Simulation summary

## Zr5Sb4 in P63/mcm, at the r2SCAN equilibrium geometry
r2SCAN results
Sharvin conductance per unit area through the (0001) plane: 0.501 ×10¹⁵ S/m²
Sharvin conductance per unit area through the (10-10) plane: 0.313 ×10¹⁵ S/m²
Sharvin conductance per unit area through the (11-20) plane: 0.317 ×10¹⁵ S/m²
Sharvin conductance per unit area through the (10-11) plane: 0.456 ×10¹⁵ S/m²

## Pd2Si in P-62m
HSE06 results
remark: not checked against measurements
Sharvin conductance per unit area through the (0001) plane: 0.481 ×10¹⁵ S/m²
Sharvin conductance per unit area through the (10-10) plane: 0.347 ×10¹⁵ S/m²
Sharvin conductance per unit area through the (11-20) plane: 0.355 ×10¹⁵ S/m²
Sharvin conductance per unit area through the (10-11) plane: 0.442 ×10¹⁵ S/m²
direction-averaged specific Sharvin conductance: 0.395 ×10¹⁵ S/m²

## CsCu4Se3 in P4/mmm, at the r2SCAN equilibrium geometry
r²SCAN + spin-orbit coupling results
Sharvin conductance per unit area through the (001) plane: 0.0709 ×10¹⁵ S/m²
Sharvin conductance per unit area through the (100) plane: 0.273 ×10¹⁵ S/m²
Sharvin conductance per unit area through the (110) plane: 0.258 ×10¹⁵ S/m²
Sharvin conductance per unit area through the (101) plane: 0.260 ×10¹⁵ S/m²
Sharvin conductance per unit area through the (111) plane: 0.252 ×10¹⁵ S/m²

## B11 TiAu, at the r2SCAN equilibrium geometry
r²SCAN + spin-orbit coupling results
Sharvin conductance per unit area through the (001) plane: 0.311 ×10¹⁵ S/m²
Sharvin conductance per unit area through the (100) plane: 0.631 ×10¹⁵ S/m²
Sharvin conductance per unit area through the (110) plane: 0.587 ×10¹⁵ S/m²
Sharvin conductance per unit area through the (101) plane: 0.573 ×10¹⁵ S/m²
Sharvin conductance per unit area through the (111) plane: 0.558 ×10¹⁵ S/m²

## CaAuIn in Pnma, r2SCAN structure, axes b < a < c
r²SCAN + spin-orbit coupling results
Sharvin conductance per unit area through the (111) plane: 0.353 ×10¹⁵ S/m²

## CaPdIn in Pnma, r²SCAN geometry, b < a < c setting
HSE06 results
Sharvin conductance per unit area through the (001) plane: 0.347 ×10¹⁵ S/m²
Sharvin conductance per unit area through the (100) plane: 0.389 ×10¹⁵ S/m²
Sharvin conductance per unit area through the (010) plane: 0.538 ×10¹⁵ S/m²
Sharvin conductance per unit area through the (110) plane: 0.532 ×10¹⁵ S/m²
Sharvin conductance per unit area through the (101) plane: 0.381 ×10¹⁵ S/m²
Sharvin conductance per unit area through the (011) plane: 0.519 ×10¹⁵ S/m²

## Pd5In3 in Pbam, at the r2SCAN equilibrium geometry, lattice constants ordered c < a < b
PBEsol results
Sharvin conductance per unit area through the (001) plane: 0.498 ×10¹⁵ S/m²
Sharvin conductance per unit area through the (100) plane: 0.450 ×10¹⁵ S/m²
Sharvin conductance per unit area through the (010) plane: 0.447 ×10¹⁵ S/m²
Sharvin conductance per unit area through the (110) plane: 0.435 ×10¹⁵ S/m²
Sharvin conductance per unit area through the (101) plane: 0.475 ×10¹⁵ S/m²
Sharvin conductance per unit area through the (011) plane: 0.494 ×10¹⁵ S/m²

## L11 PtCu, at the r2SCAN equilibrium geometry
r²SCAN + spin-orbit coupling results
Sharvin conductance per unit area through the (0001) plane: 0.449 ×10¹⁵ S/m²
Sharvin conductance per unit area through the (10-10) plane: 0.931 ×10¹⁵ S/m²
Sharvin conductance per unit area through the (11-20) plane: 0.975 ×10¹⁵ S/m²
Sharvin conductance per unit area through the (10-11) plane: 0.934 ×10¹⁵ S/m²

## Zr3AlN in Cmcm, r²SCAN geometry, a < c < b setting
r2SCAN results
Sharvin conductance per unit area through the (001) plane: 0.403 ×10¹⁵ S/m²
Sharvin conductance per unit area through the (100) plane: 0.707 ×10¹⁵ S/m²
Sharvin conductance per unit area through the (010) plane: 0.222 ×10¹⁵ S/m²
Sharvin conductance per unit area through the (110) plane: 0.681 ×10¹⁵ S/m²
Sharvin conductance per unit area through the (101) plane: 0.676 ×10¹⁵ S/m²
Sharvin conductance per unit area through the (011) plane: 0.358 ×10¹⁵ S/m²

## Tl2PdSe2 in Pbam, r2SCAN structure, axes c < a < b
PBEsol results
remark: without dispersion, so weakly bound layers or chains may lie too far apart; it has a gap, or nearly one, in some functional, so may be no metal
Sharvin conductance per unit area through the (111) plane: 0.0566 ×10¹⁵ S/m²

## B1 titanium(IV) carbide, at the r2SCAN equilibrium geometry
HSE06 results
Sharvin conductance per unit area through the (001) plane: 0.298 ×10¹⁵ S/m²
Sharvin conductance per unit area through the (110) plane: 0.315 ×10¹⁵ S/m²
Sharvin conductance per unit area through the (111) plane: 0.329 ×10¹⁵ S/m²

## α-titanium carbosilicide
RPBE results
remark: not checked against measurements
Sharvin conductance per unit area through the (0001) plane: 0.443 ×10¹⁵ S/m²
Sharvin conductance per unit area through the (10-10) plane: 0.455 ×10¹⁵ S/m²
Sharvin conductance per unit area through the (11-20) plane: 0.456 ×10¹⁵ S/m²
Sharvin conductance per unit area through the (10-11) plane: 0.464 ×10¹⁵ S/m²
direction-averaged specific Sharvin conductance: 0.480 ×10¹⁵ S/m²

## Ir2P in Fm-3m, r2SCAN structure
r²SCAN + spin-orbit coupling results
remark: the lattice has imaginary phonons at 295 K in one or more functionals
Sharvin conductance per unit area through the (001) plane: 0.798 ×10¹⁵ S/m²
Sharvin conductance per unit area through the (110) plane: 0.795 ×10¹⁵ S/m²
Sharvin conductance per unit area through the (111) plane: 0.813 ×10¹⁵ S/m²

## LaCoGe3 in I4mm, at the r2SCAN equilibrium geometry
HSE06 results
Sharvin conductance per unit area through the (001) plane: 0.374 ×10¹⁵ S/m²
Sharvin conductance per unit area through the (100) plane: 0.339 ×10¹⁵ S/m²
Sharvin conductance per unit area through the (110) plane: 0.351 ×10¹⁵ S/m²
Sharvin conductance per unit area through the (101) plane: 0.358 ×10¹⁵ S/m²
Sharvin conductance per unit area through the (111) plane: 0.355 ×10¹⁵ S/m²

## Al5Mo in R-3c
r2SCAN results
remark: not checked against measurements
Sharvin conductance per unit area through the (0001) plane: 0.379 ×10¹⁵ S/m²
Sharvin conductance per unit area through the (10-10) plane: 0.347 ×10¹⁵ S/m²
Sharvin conductance per unit area through the (11-20) plane: 0.342 ×10¹⁵ S/m²
Sharvin conductance per unit area through the (10-11) plane: 0.348 ×10¹⁵ S/m²
direction-averaged specific Sharvin conductance: 0.351 ×10¹⁵ S/m²

## CaAg in Cmcm, r²SCAN geometry, a < c < b setting
HSE06 results
Sharvin conductance per unit area through the (001) plane: 0.630 ×10¹⁵ S/m²
Sharvin conductance per unit area through the (100) plane: 0.425 ×10¹⁵ S/m²
Sharvin conductance per unit area through the (010) plane: 0.499 ×10¹⁵ S/m²
Sharvin conductance per unit area through the (110) plane: 0.450 ×10¹⁵ S/m²
Sharvin conductance per unit area through the (101) plane: 0.576 ×10¹⁵ S/m²
Sharvin conductance per unit area through the (011) plane: 0.627 ×10¹⁵ S/m²

## η-AuSn4 in Ccce, at the r2SCAN equilibrium geometry, lattice constants ordered c < a < b
r2SCAN results
Sharvin conductance per unit area through the (111) plane: 0.528 ×10¹⁵ S/m²

## LaIrSi in P213, at the r2SCAN equilibrium geometry
LAK results
Sharvin conductance per unit area through the (001) plane: 0.209 ×10¹⁵ S/m²
Sharvin conductance per unit area through the (110) plane: 0.221 ×10¹⁵ S/m²
Sharvin conductance per unit area through the (111) plane: 0.231 ×10¹⁵ S/m²

## Ti3Rh5 in Pbam, at the r2SCAN equilibrium geometry, lattice constants ordered c < a < b
PBEsol results
Sharvin conductance per unit area through the (111) plane: 0.395 ×10¹⁵ S/m²

## BaRhIn2 in Cmcm, r²SCAN geometry, a < c < b setting
LAK results
Sharvin conductance per unit area through the (001) plane: 0.376 ×10¹⁵ S/m²
Sharvin conductance per unit area through the (100) plane: 0.432 ×10¹⁵ S/m²
Sharvin conductance per unit area through the (010) plane: 0.244 ×10¹⁵ S/m²
Sharvin conductance per unit area through the (110) plane: 0.416 ×10¹⁵ S/m²
Sharvin conductance per unit area through the (101) plane: 0.410 ×10¹⁵ S/m²
Sharvin conductance per unit area through the (011) plane: 0.356 ×10¹⁵ S/m²

## Rb3Au7 in Cmmm, r²SCAN geometry, a < c < b setting
PBEsol results
Sharvin conductance per unit area through the (001) plane: 0.323 ×10¹⁵ S/m²
Sharvin conductance per unit area through the (100) plane: 0.137 ×10¹⁵ S/m²
Sharvin conductance per unit area through the (010) plane: 0.174 ×10¹⁵ S/m²
Sharvin conductance per unit area through the (110) plane: 0.155 ×10¹⁵ S/m²
Sharvin conductance per unit area through the (101) plane: 0.241 ×10¹⁵ S/m²
Sharvin conductance per unit area through the (011) plane: 0.292 ×10¹⁵ S/m²

## ScPtGa in Pnma, r²SCAN geometry, b < a < c setting
r2SCAN results
Sharvin conductance per unit area through the (111) plane: 0.580 ×10¹⁵ S/m²

## RhSn2 in Cmce, r2SCAN-optimized geometry with lattice parameters b < c < a
LAK results
Sharvin conductance per unit area through the (001) plane: 0.414 ×10¹⁵ S/m²
Sharvin conductance per unit area through the (100) plane: 0.147 ×10¹⁵ S/m²
Sharvin conductance per unit area through the (010) plane: 0.412 ×10¹⁵ S/m²
Sharvin conductance per unit area through the (110) plane: 0.375 ×10¹⁵ S/m²
Sharvin conductance per unit area through the (101) plane: 0.377 ×10¹⁵ S/m²
Sharvin conductance per unit area through the (011) plane: 0.381 ×10¹⁵ S/m²

## NiPdTe in Pnma, r2SCAN-optimized geometry with lattice parameters b < c < a
r²SCAN + spin-orbit coupling results
Sharvin conductance per unit area through the (111) plane: 0.484 ×10¹⁵ S/m²

## Lu3Ir3Ga8 in Immm, relaxed using the r2SCAN functional, a the shortest axis and c the longest
PBEsol results
Sharvin conductance per unit area through the (111) plane: 0.413 ×10¹⁵ S/m²

## CsCl-type HfRu, at the r2SCAN equilibrium geometry
HSE06 results
Sharvin conductance per unit area through the (001) plane: 0.280 ×10¹⁵ S/m²
Sharvin conductance per unit area through the (110) plane: 0.277 ×10¹⁵ S/m²
Sharvin conductance per unit area through the (111) plane: 0.276 ×10¹⁵ S/m²

## YRhSi in Pnma, r2SCAN structure, axes b < a < c
PBEsol results
Sharvin conductance per unit area through the (001) plane: 0.279 ×10¹⁵ S/m²
Sharvin conductance per unit area through the (100) plane: 0.306 ×10¹⁵ S/m²
Sharvin conductance per unit area through the (010) plane: 0.418 ×10¹⁵ S/m²
Sharvin conductance per unit area through the (110) plane: 0.397 ×10¹⁵ S/m²
Sharvin conductance per unit area through the (101) plane: 0.306 ×10¹⁵ S/m²
Sharvin conductance per unit area through the (011) plane: 0.409 ×10¹⁵ S/m²

## LaNi2Al3 in Cmcm, r²SCAN geometry, cell setting with c < b < a
HSE06 results
Sharvin conductance per unit area through the (001) plane: 0.349 ×10¹⁵ S/m²
Sharvin conductance per unit area through the (100) plane: 0.425 ×10¹⁵ S/m²
Sharvin conductance per unit area through the (010) plane: 0.379 ×10¹⁵ S/m²
Sharvin conductance per unit area through the (110) plane: 0.403 ×10¹⁵ S/m²
Sharvin conductance per unit area through the (101) plane: 0.360 ×10¹⁵ S/m²
Sharvin conductance per unit area through the (011) plane: 0.340 ×10¹⁵ S/m²

## LiPd2Tl in I4/mmm, r2SCAN structure
PBEsol results
Sharvin conductance per unit area through the (001) plane: 0.839 ×10¹⁵ S/m²
Sharvin conductance per unit area through the (100) plane: 0.457 ×10¹⁵ S/m²
Sharvin conductance per unit area through the (110) plane: 0.522 ×10¹⁵ S/m²
Sharvin conductance per unit area through the (101) plane: 0.578 ×10¹⁵ S/m²
Sharvin conductance per unit area through the (111) plane: 0.551 ×10¹⁵ S/m²

## YRu2P2 in I4/mmm, at the r2SCAN equilibrium geometry
r2SCAN results
Sharvin conductance per unit area through the (001) plane: 0.569 ×10¹⁵ S/m²
Sharvin conductance per unit area through the (100) plane: 0.412 ×10¹⁵ S/m²
Sharvin conductance per unit area through the (110) plane: 0.393 ×10¹⁵ S/m²
Sharvin conductance per unit area through the (101) plane: 0.444 ×10¹⁵ S/m²
Sharvin conductance per unit area through the (111) plane: 0.421 ×10¹⁵ S/m²

## CaZnSn in P63mc, at the r2SCAN equilibrium geometry
r²SCAN + spin-orbit coupling results
Sharvin conductance per unit area through the (0001) plane: 0.0537 ×10¹⁵ S/m²
Sharvin conductance per unit area through the (10-10) plane: 0.0799 ×10¹⁵ S/m²
Sharvin conductance per unit area through the (11-20) plane: 0.0810 ×10¹⁵ S/m²
Sharvin conductance per unit area through the (10-11) plane: 0.0750 ×10¹⁵ S/m²

## Hg3NbF6 in P-31m, at the r2SCAN equilibrium geometry
HSE06 results
remark: without dispersion, so weakly bound layers or chains may lie too far apart
Sharvin conductance per unit area through the (0001) plane: 0.00434 ×10¹⁵ S/m²
Sharvin conductance per unit area through the (10-10) plane: 0.390 ×10¹⁵ S/m²
Sharvin conductance per unit area through the (11-20) plane: 0.385 ×10¹⁵ S/m²
Sharvin conductance per unit area through the (10-11) plane: 0.336 ×10¹⁵ S/m²